According to DFT (PBE), Pb₄Te₃S in #65 (constrained to the In₄Te₃S lattice) has a mean distance to the nearest neighbour of 3.096 Å and a mean distance from the Pb site to its first shell of neighbours of 3.412 Å. According to DFT (PBEsol), ScAlN₂ in #12 ((010) in-plane biaxial strain of +1.6%) has a lowest optical phonon at the zone centre (negative if imaginary) of 150.8 cm⁻¹ and a mean electronic relative permittivity of 8.170. According to TPSS, Al₄Ta₃C₆ in #166 (remark: doubtful: it includes the strain energy of another functional's geometry) has a formation energy of -0.4 eV per atom. At the HSEsol level, LiMn₂Te₄ in #227 (FM state) shows a largest spin moment on one atom of 4.112 μB. According to PET-MAD-S 1.6 (machine-learned potential), WMoS₆ in #99 (remark: doubtful: it relaxed to a cell whose proportions differ from the given one's by over 8%) has a volume of 28 Å³ per atom. According to DFT (PBEsol), LuCrAsS in #129 has a density of 7.303 g/cm³, a mean distance to the nearest neighbour of 2.526 Å, a lattice constant a of 4.411 Å, a lattice constant c of 7.805 Å and a mean distance from the Lu site to its 4 nearest neighbours of 2.605 Å. According to DFT (r2SCAN), GaAl₂B₃N₆ in #8 (remark: doubtful) has a mean electron effective mass of 0.57 electron masses. According to DFT (LDA), LaRu₂Ge₂ in #139 (constrained to the LaMn₂Ge₂ lattice) has a density of states within about 0.2 eV of the Fermi level of 0.671 states/eV per atom.